Calculations on Ni3Ti-type Pd3Ti(0001) surface (11.3 Å slab) with DFT (PBE) yield a specific surface energy of 1.48 J m⁻².

Calculations on Pt (Fm-3m) with MS2 yield a density of states within about 0.4 eV of the Fermi energy of 1.514 states/eV per atom.

With r2SCAN+rVV10, we obtain for MgSiAsP (I212121) a formation energy per atom of -0.46 eV/atom.

With r2SCAN meta-GGA, we obtain for GdFeO3-type ZrBaS3(100) surface (10.6 Å slab) a mean distance to the closest neighbouring atom of 2.605 Å, an extent of the slab's atomic coordinates along the surface normal of 9.798 Å and a minimum interatomic distance of 2.344 Å.